Crystal	Symmetry	System	Theory	Remark	Result
monoclinic HfO₂	-	Ti-Mg pair (Ti_{Hf}–Mg_{Hf}), charge -1, spin 1/2, about C1 symmetry, nucleus: O with 3 Hf at 2.05 to 2.19 Å, 2.61 Å from the atom with the most spin	PBEsol on HSE06 geometries	this charge is never the stable one	¹⁷O Fermi contact term -11.0 MHz; ¹⁷O dipolar hyperfine coupling T (A∥ = a_iso + 2T) -15.8 MHz; ∫(ρ↑ − ρ↓) dV over the atom's Voronoi cell 0.101 electrons
amorphous Ga2O3	-	O atom (neighbours Ga at 1.86 Å (which has 4 O), Ga at 1.93 Å (5 O), Ga at 2.02 Å (5 O); 2.68 Å from the defect) at an O vacancy with one H 2.9 Å away (charge 0; as H on metal; the missing O was bonded to 3 Ga; the metals nearest to the vacant site are Ga at 1.4 Å, Ga at 1.8 Å, Ga at 2.6 Å, Ga at 3.4 Å and Ga at 3.5 Å)	r²SCAN	a learned potential made the glass; this form is never the stable one in HSE06	integrated s spin density within the atom's PAW sphere 0.010 electrons; p spin population ρp inside the atom's PAW sphere 0.118 electrons
first Si-N cleavage intermediate (silicon nitride cluster model SiF₃-NHSiH₃, etching species OH⁻, aqueous)	-	2 further explicit waters, etchant at 1 mol/L, associative path; at this point: adduct	B3LYP-D4/C-PCM	-	Si-N bond distance (bond to the leaving group) 1.737 angstrom; silicon–oxygen distance in the new bond 1.684 angstrom; angle of the new bond relative to the bond to the leaving group 125 deg
amorphous-phase GeSe	-	reaction Ge-Ge + NH3 → Ge-NH2 + H-Ge of one molecule with one Ge-Ge bond, at one 2.6 Å bond picked as typical, with the attacked Ge bonded to 3 Se and 1 Ge, and the leaving Ge to 2 Se and 1 Ge at angles of 94° and 103° to the bond, at the transition state	r2SCAN+rVV10	a learned potential made the glass; the attacked bond doesn't fully break	Bader atomic charge Q of the attacked germanium centre 0.98 e; Bader charge on the leaving Ge atom 0.60 e; partial charge (Bader) on the molecule's N -1.28 e; Bader charge on the transferred H atom 0.01 e
gallium zinc oxide (amorphous, 1 Ga per 5 Zn)	-	Zn atom (bonded to 4 O; 3.55 Å from the defect) at an O vacancy (charge +2; the missing O was bonded to 1 Ga and 2 Zn; nearest metals Ga at 1.8 Å, Zn at 2.1 Å, Zn at 2.5 Å, Zn at 3.2 Å and Zn at 3.6 Å)	r²SCAN	not checked against measurements; a learned potential made the glass; without the cell's charged background, about 0.2 eV higher per unit of positive charge; with the core hole its sign may differ	initial-state zinc 1s core-electron binding energy minus its mean value in the film without defects 0.44 eV; Zn 1s BE shift (initial state only, same atom, defective minus pristine) 0.11 eV
indium zinc oxide (amorphous, 2 In per 1 Zn)	-	O atom (bonded to 2 In and 2 Zn; 3.15 Å from the defect) at interstitial H (charge -1; as H on metal; nearest metals In at 1.8 Å, In at 1.9 Å, Zn at 2.6 Å, In at 3.2 Å and Zn at 3.5 Å)	LAK on r2SCAN geometries	such values missed their lab check; a learned potential made the glass; usually not the lowest form at this charge; the sign means little, as η is near 1	¹⁷O quadrupolar coupling constant C_Q -1.37 MHz
zircon-type ZrSiO₄	-	Ru-for-Si substitution (Ru_{Si})	r2SCAN with HSE06 band edges	such peaks were too low in GaN	vertical emission energy for radiative electron capture by the +1 state 2.98 eV
gaseous Hf(NMe2)3(OAc)	-	name: (acetato)tris(dimethylamido)hafnium	ωB97X-D3(BJ)	-	minimum N-Hf-O angle 86 deg; θ_max(N–Hf–O) 144 deg; angle between two Hf–O bonds 58 deg
aqueous cleavage of the Si-O bond of Si(OH)3-OC2H5 (a cluster model of deposited SiO2) by HF with H3O⁺	-	with 3 extra water molecules treated explicitly, 1 mol L⁻¹ preassembled etchant, via an associative pathway	ωB97M-V/SMD//B3LYP-D4	this method missed its lab check	Gibbs free energy of association of the separated reactants into the reactant complex at 25 °C 23.0 kJ/mol; ΔG_TS1 vs. isolated reactants (Si–F bond making plus 3 H transfers, T = 25 °C) 59.7 kJ/mol; ΔG of the adduct intermediate with respect to the separate reactants at 25 °C 8.2 kJ/mol; Gibbs free energy of TS2 (Si–O bond cleavage) relative to the separated reactants at 25 °C 12.4 kJ/mol; relative Gibbs energy of the post-reaction complex (25 °C, separated reactants as zero) -8.6 kJ/mol
fluorinated α-Al2O3(0001), with 10.2 F per nm²	-	ligand transfer F* + BCl3 → Cl* + BFCl2, which hands Cl to a top Al atom (originally bonded to 2 O and 2 F; already with 1 Cl in place of as many F), 1.37 nm² cell	HSE06-D3(BJ)//r2SCAN+rVV10	r2SCAN+rVV10 missed its lab check on barriers; a lower path may exist; the saddle may be that of another motion; the starting surface has a lower form	Ea from the adsorbed state 2.43 eV; ΔETS (relative to the separated reactants) 1.91 eV; transition-state energy relative to the adsorbed products 1.76 eV; overall energy barrier, desorption included (largest energy rise from any state to any later state) 2.43 eV
amorphous-phase HfAl₂O₅	-	one Kr atom, energetically preferred site in one glass model, centered 0.72 Å from the nearest atom of the unperturbed network, closest approach Kr–O at 2.63 Å, guest at rest	r2SCAN+rVV10	a learned potential made the glass; bonds of the glass change; counted from a lower form of the glass	Kr Bader charge 0.03 e; greatest distance moved by any atom of the glass 2.06 angstrom; distortion energy of the glass matrix 1.39 eV
indium gallium oxide (amorphous, 3 In per 1 Ga)	-	O atom (neighbours In at 2.17 Å (which has 5 O), In at 2.19 Å (5 O), In at 2.26 Å (4 O), In at 2.32 Å (5 O); 2.41 Å from the defect) at an O vacancy (charge 0; the missing O was bonded to 3 In; nearest metals In at 1.6 Å, In at 1.8 Å, In at 2.3 Å, Ga at 3.6 Å and In at 3.8 Å), 1 eV smearing, energy calibration from the experimental ZnO peak position	LAK with a full core hole on r2SCAN geometries	such values missed their lab check; a learned potential made the glass	O K-edge XAS peak position (5th of 5 peaks) 545.6 eV
aqueous cleavage of the Si-O bond of Si(NH2)2(OH)-OSiH3 (a cluster model of silicon oxynitride) by HO2⁻ (keeping its O-O bond)	-	extra explicit waters: 3, etchant: 1 M, mechanism: associative, path: alternative to the lowest found	ωB97M-V/SMD//B3LYP-D4	this method missed its lab check	Gibbs energy of activation at 25 °C taken as the largest increase from the reactants or any preceding minimum 62.1 kJ/mol
a shorted capacitor of polar (Pca21) Hf0.5Zr0.5O2 (001) between Mo(110) electrodes	-	8 cation planes thick, ordered alloy, bcc Mo strained to fit the film, abrupt single-domain model, polarization counted from cubic fluorite, with Pt in place of the metal of the electrode's first plane at its top interface	LDA on r2SCAN+rVV10 geometries	not checked against measurements; an electrode reconstructed; such voltages were far off in lab checks, mostly with the wrong sign	(φn^top − φn^bottom)/e at zero displacement field 0.93 V
rutile TiO2 with 1 Bi for Ti and 1 F for O in 16 formula units	-	lowest arrangement found, stress-free, space group Fmm2	r2SCAN+rVV10	not checked against measurements; the rutile cell can't hold a distortion that may lower it	mean bond distance around Ti 1.947 angstrom; shortest nearest-neighbour bond length at Ti sites 1.827 angstrom; Ti effective coordination number 5.7; max. Ti displacement from ideal site 0.17 angstrom; mean bond distance around Bi 2.245 angstrom; shortest nearest-neighbour bond length at Bi sites 2.240 angstrom
In-Ga-Zn oxide (amorphous, 1:2:1 metal atomic ratio)	-	O atom (bonded to 1 Ga and 3 Zn at 1.89 to 2.12 Å), pristine, quenched model 5	LAK on r2SCAN geometries	such values missed their lab check; a learned potential made the glass	¹⁷O quadrupolar coupling constant C_Q -3.10 MHz
nitrogen-substituted HfO₂ in the antipolar orthorhombic Pbca structure (3.12% of anion sites substituted, compensating vacancies on 1.56% of oxygen sites)	-	coherent with the polar phase's (111) plane at +2% biaxial strain, in its own energetically preferred orientation, Hf₃₂O₆₁N₂ simulation cell	r2SCAN+rVV10	not checked against measurements	energy referenced to the polar Pca21 film -11.5 meV per formula unit
Si(110), with one H on each top Si atom, then modified (H replaced by F: 7.2 per nm²)	-	recoil ejection of F from the surface, kick along the outward normal to the F atom, which has 1 F-Si bond to the surface and lies 0.03 Å below the highest atom, 1.25 nm² cell at 0 K	HSE06 on r2SCAN geometries	the same calculation in r2SCAN missed its lab check on differences between elements' cohesive energies	E_removal (neutral F to infinite separation, unrelaxed) 5.54 eV
the reaction CH2OH* → CH2* + OH* on Al/Ru-terminated RuAl(110)	-	-	harmonic transition-state theory on rev-vdW-DF2	this method missed its lab check on barriers	log10 of the forward rate coefficient in s⁻¹ at 200 °C 11.8; log10 of the forward rate coefficient in s⁻¹ at 300 °C 12.0; log10 of the forward rate coefficient in s⁻¹ at 400 °C 12.2; base-10 logarithm of the per-site reverse rate constant in s⁻¹ at 300 °C and unit coverages 1.7
GaAs (space group F-43m) doped with P to 1.4×10²¹ cm⁻³ (6.25% substitution of As)	-	periodic charge-neutral doping, pristine r2SCAN lattice constants, SOC not included	r²SCAN	not checked against measurements	dopant scattering strength for electrons 0.41 eV from the band edge at scattering vector 1.11 Å⁻¹, as rms matrix element times cell volume 2 eV Å³
aqueous Ge(OH)₃-OGe(OH)₃ + F⁻ reaction (Ge–O cleavage, GeO₂ cluster model)	-	associative pathway, 4 additional explicit waters, etchant concentration 1 mol/L	LC-ωPBE-D3(BJ)/SMD//B3LYP-D4	this method missed its lab check	relative Gibbs energy of the post-reaction complex (25 °C, separated reactants as zero) 7.4 kJ/mol
W(110), with half a layer of O in threefold hollows (2×1)	-	Cl atom (in Cl3Hf; bonded to Hf, and to W of the surface) of reacted HfCl4 (split into Cl3Hf (on O and W) and Cl (on W)), coverage 0.88 per nm²	r2SCAN on r2SCAN+rVV10 geometries	other products may be lower	ground-state Bader charge of Cl -0.61 e; q_Bader(Cl) with the core hole (hole charge included) -0.02 e; Bader electrons gained by the adsorbate upon core-hole creation (overestimates the charge transfer) 0.50
the aqueous cleavage of the Hf-O bond of Hf(OH)3-OY(OH)2(H2O) (a cluster model of doped or mixed HfO2) by HCl	-	3 further explicit waters, etchant at 1 mol/L, its parts already together, a path on which the metal first binds the new group	ωB97M-V/SMD//B3LYP-D4	this method missed its lab check; the change with temperature is unreliable; the metal has fewer neighbors than in many solids, so may react far more easily than its film; the metal may hold too few waters; ωB97M-V's barriers on metals are below measured ones; forms with a further bridge, which can be much lower, were left out	Gibbs energy of activation at 80 °C taken as the largest increase from the reactants or any preceding minimum 64.0 kJ/mol; log10 of the pseudo-first-order Eyring rate constant per bond in s⁻¹ at 80 °C and 1 mol/L preassociated etchant 3.4
4-atom Pt cluster on β-Si₃N₄(10-10) with 4.5 NH₂ and 4.5 NH per nm²	-	lowest-energy 3D or upright configuration	r2SCAN+rVV10	-	shortest Pt-Pt bond length in the cluster 2.42 angstrom; closest contact with a surface N atom 2.10 angstrom; Bader charge transfer from the cluster to the support (positive when the cluster loses electrons) -0.45 e; Hirshfeld net spin population N↑ − N↓ of the cluster 0.0 Bohr magnetons; cluster adhesion energy referenced to the unrelaxed gas-phase cluster in its supported shape (positive means bound) 5.53 eV
initially bare m-WO₃(001) after substitution of 1.8 O/nm² by 2 F per O removed	-	1.08 nm² surface cell	rev-vdW-DF2//r2SCAN+rVV10	-	vacuum level shift relative to the unmodified surface, referenced to the electrostatic potential deep in the slab 0.65 eV
the reaction Co(Me-amd)2(g) + 6 SiH2Cl2(g) → CoSi2(s) + 4 SiHCl3(g) + 2 C2H2(g) + 4 HCN(g) + 9 H2(g)	-	Me-amd: N,N'-dimethylacetamidinate	ωB97M(2) with measured sublimation enthalpies and rev-vdW-DF2's formation energy of the solid	the same calculation in ωB97M-V missed its lab check	298 K reaction enthalpy 7.18 eV
wurtzite AlN	-	Zr-Ca pair (Zr_{Al}–Ca_{Al}), charge +1, spin 1/2, about C1 symmetry, nucleus: Zr with 4 N at 1.99 to 2.07 Å, part of the defect, 4.73 Å from the atom with the most spin	HSE	the isotropic part is numerically unsure by about 3 MHz; the isotropic part lacks core polarization	isotropic hyperfine parameter a for zirconium-91 0.06 MHz
indium gallium oxide (amorphous, 1 In per 5 Ga)	-	Ga atom (bonded to 4 O at 1.82 to 1.89 Å) (the 2nd highest in coupling of 5 such), pristine, quenched model 6	r2SCAN with semicore states	such values missed their lab check; a learned potential made the glass	NQCC C_Q for Ga-71 11.4 MHz
Mo	#229	ordered alloy with lead at a site fraction x = 1/16 on the molybdenum sublattice, charge-neutral Mo₁₅Pb cell with Pm-3m symmetry, uniaxial tensile loading along [100], all other stress components relaxed to zero	r²SCAN	-	ε_trans (⊥ load, ⊥ [010]) at ε_axial = +15% -4.7 %; ε_trans (⊥ load, ⊥ [010]) at ε_axial = +17.5% -5.7 %
a-BN (sp²)	-	reaction B-N + HCl → B-Cl + H-N of one molecule with one B-N bond, product state at one 1.45 Å bond chosen for a low-energy transition state, attacked B bonded to 3 N, leaving N bonded to 3 B at 112° and 115° to that bond	r2SCAN+rVV10	the glass is a bond-switching model; the molecule falls apart with next to no barrier; the attacked bond doesn't fully break	Bader atomic charge Q of the attacked boron centre 2.20 e; Bader charge on the leaving N atom -1.94 e; partial charge (Bader) on the molecule's Cl -0.73 e; Bader charge on the transferred H atom 0.44 e
the reaction HI* → H* + I* on Ir(111) precovered with 1.9 hfac per nm²	-	1.61 nm² cell, hfac: hexafluoroacetylacetonate	harmonic transition-state theory on r2SCAN+rVV10//rev-vdW-DF2	the same calculation in rev-vdW-DF2 missed its lab check on clean surfaces' barriers; the saddle is mainly another motion than the bond's breaking	log10 of the forward rate coefficient in s⁻¹ at 200 °C 12.2; log10 of the forward rate coefficient in s⁻¹ at 300 °C 12.3; log10 of the forward rate coefficient in s⁻¹ at 400 °C 12.3; base-10 logarithm of the per-site reverse rate constant in s⁻¹ at 300 °C and unit coverages -2.5
monoclinic ZrO₂	-	F-F pair (Fᵢ–F_{O}), charge -1, spin 1/2, on the O site with 3 Zr at a mean 2.09 Å, about C1 symmetry, nucleus: Zr with 6 O at 2.13 to 2.30 Å and 2 F at 2.31 to 2.52 Å, with the most spin	DD-PBE0 on HSE06 geometries	-	∫(ρ↑ − ρ↓) dV over the atom's Voronoi cell 0.503 electrons